MoTa₄S₃Se₇ (Cm) | rVV10 | density of electronic states g(E) within roughly 0.4 eV on either side of the Fermi level 0.571 states/eV per atom
Sn₂BN (P2₁/m) | DFT-PBEsol | density of electronic states g(E) within roughly 0.4 eV on either side of the Fermi level 0.316 states/eV per atom
AgCuB₂F₁₀ (P4) | optB86b-vdW | density of electronic states g(E) within roughly 0.4 eV on either side of the Fermi level 0.305 states/eV per atom | degree of spin polarisation around E_F -53.19 % | maximum site-projected spin moment 0.734 Bohr magnetons
intermetallic Mg₅In (C2/m), calcium replacing magnesium (site 3 of 3), on 1 of 45 sublattice sites | optB88-vdW (remark: doubtful) | density of electronic states g(E) within roughly 0.4 eV on either side of the Fermi level 0.373 states/eV per atom
Ta₃Si₅C₈ (P3m1), germanium replacing carbon (site 3 of 8), 12.5% Ge doping | DFT (LDA) | density of electronic states g(E) within roughly 0.4 eV on either side of the Fermi level 0.330 states/eV per atom
fluorite-type Al₂Pt (Fm3̄m), palladium replacing platinum, on 1 of 8 sublattice sites | DFT-PBEsol | density of electronic states g(E) within roughly 0.4 eV on either side of the Fermi level 0.388 states/eV per atom
intermetallic Y₂ScAg (P4/mmm) | DFT-HSE06 | density of electronic states g(E) within roughly 0.4 eV on either side of the Fermi level 1.103 states/eV per atom
Sc₂MgCSb (P2/m), silicon replacing carbon, on 1 of 6 sublattice sites | DFT-PBEsol | density of electronic states g(E) within roughly 0.4 eV on either side of the Fermi level 0.513 states/eV per atom
Ni₄Au₂Si₇ (nickel gold silicide) (C2/m) | DFT-HSE06 | density of electronic states g(E) within roughly 0.4 eV on either side of the Fermi level 0.139 states/eV per atom
intermetallic TiNb₁₀ (C2/m), molybdenum replacing niobium (site 1 of 5), on 1 of 30 sublattice sites | HSEsol | density of electronic states g(E) within roughly 0.4 eV on either side of the Fermi level 1.160 states/eV per atom
Zr₁₀Si₇ (zirconium silicide) (P3̄1m), arsenic replacing silicon (6-fold site), on 1 of 21 sublattice sites | DFT-PBEsol | density of electronic states g(E) within roughly 0.4 eV on either side of the Fermi level 0.584 states/eV per atom
δ-Al3Ni2 (P-3m1) | v2-sregTM | density of electronic states g(E) within roughly 0.4 eV on either side of the Fermi level 0.296 states/eV per atom
MnV2O4 (I41/amd), Co substituting for V, 1 in 8 | DFT-HSE06 (remark: not the ground state) | density of electronic states g(E) within roughly 0.4 eV on either side of the Fermi level 0.017 states/eV per atom | net spin magnetization integrated over the cell 36 Bohr magnetons | maximum site-projected spin moment 4.234 Bohr magnetons
Ti4Fe2As3 (Amm2) | DFT-PBEsol | density of electronic states g(E) within roughly 0.4 eV on either side of the Fermi level 0.805 states/eV per atom | degree of spin polarisation around E_F -15.30 % | Voigt–Reuss–Hill shear modulus 74.04 GPa | E_VRH 193.6 GPa | maximum site-projected spin moment 1.120 Bohr magnetons | ν (Hill average) 0.308
CaMg8Rh4 (C2/m), neutral B interstitial, 26-atom cell | DFT-HSE06 | density of electronic states g(E) within roughly 0.4 eV on either side of the Fermi level 0.327 states/eV per atom
Pt₂GaSi (platinum gallium silicide) (P2₁/m), neutral gallium antisite on the silicon site, 32-atom host supercell | DFT-HSE06 | density of electronic states g(E) within roughly 0.4 eV on either side of the Fermi level 0.170 states/eV per atom
BaLa3Ag4 (P4/mmm) | DFT-r2SCAN | density of electronic states g(E) within roughly 0.4 eV on either side of the Fermi level 0.889 states/eV per atom
SrPb₂SnO (strontium lead tin oxide) (P4/mmm) | optPBE-vdW | density of electronic states g(E) within roughly 0.4 eV on either side of the Fermi level 0.285 states/eV per atom | Voigt–Reuss–Hill shear modulus 25.73 GPa | E_VRH 65.77 GPa | ν (Hill average) 0.278 | v_L (polycrystal) 3.248 km s⁻¹ | transverse elastic wave velocity in the polycrystal 1.801 km s⁻¹
NbPt6Ga (P4/mmm) | DFT (LDA) | density of electronic states g(E) within roughly 0.4 eV on either side of the Fermi level 0.479 states/eV per atom
intermetallic TiRh₃ (Pm3̄m), tungsten replacing titanium, on 1 of 8 sublattice sites | DFT-r2SCAN | density of electronic states g(E) within roughly 0.4 eV on either side of the Fermi level 0.753 states/eV per atom
Pd5BiSe2, Sb substituting for Bi in a sheet, 1 in 4 | optB88-vdW | density of electronic states g(E) within roughly 0.4 eV on either side of the Fermi level 0.578 states/eV per atom
intermetallic MgHfBi (Fmmm) | EV93 | density of electronic states g(E) within roughly 0.4 eV on either side of the Fermi level 0.464 states/eV per atom
Sc₄P₃Te (P6₃/mmc), tantalum replacing scandium (3-fold site), 3.12% Ta doping | DFT-r2SCAN | density of electronic states g(E) within roughly 0.4 eV on either side of the Fermi level 0.302 states/eV per atom
Cu₂ZnGaTe₄ (copper zinc gallium telluride) (I4̄2m), neutral copper-site vacancy, 32-atom host supercell | DFT-r2SCAN | density of electronic states g(E) within roughly 0.4 eV on either side of the Fermi level 0.506 states/eV per atom
intermetallic CoAl₅ (P3m1) | DFT-r2SCAN | density of electronic states g(E) within roughly 0.4 eV on either side of the Fermi level 0.403 states/eV per atom | degree of spin polarisation around E_F -19.41 % | maximum site-projected spin moment 1.023 Bohr magnetons
Pt9CuZn2 (P4/mmm), neutral Pt vacancy (site 1 of 4), 48-atom cell | DFT-PBEsol | density of electronic states g(E) within roughly 0.4 eV on either side of the Fermi level 0.777 states/eV per atom
intermetallic IrAl₃ (P6₃/mmc), lithium replacing iridium, 12.5% Li doping | MS-B86bl | density of electronic states g(E) within roughly 0.4 eV on either side of the Fermi level 0.262 states/eV per atom
La₈As₃PS₄ (R3̄m) | DFT-r2SCAN | density of electronic states g(E) within roughly 0.4 eV on either side of the Fermi level 0.384 states/eV per atom
intermetallic Ba₂Au (I4/mmm) | vdW-DF2 | density of electronic states g(E) within roughly 0.4 eV on either side of the Fermi level 0.967 states/eV per atom
BaIn₂Sb (barium indium antimonide) (P4mm) | r2SCAN+D4 | density of electronic states g(E) within roughly 0.4 eV on either side of the Fermi level 0.254 states/eV per atom
Ga₂La₆NO (Fm3̄m), neutral gallium-site vacancy, 30-atom host supercell | r2SCAN+D3(BJ)-ATM | density of electronic states g(E) within roughly 0.4 eV on either side of the Fermi level 0.712 states/eV per atom
intermetallic WNi₄ (C2/m), platinum replacing nickel, on 1 of 24 sublattice sites | DFT-r2SCAN | density of electronic states g(E) within roughly 0.4 eV on either side of the Fermi level 0.964 states/eV per atom